First-principles data

## (001) CoSbS surface (Pbca, orthorhombic), 11.5 Å film
PET-MAD-S 1.6 (machine-learned potential) results
surface energy σ: 0.90 J/m^2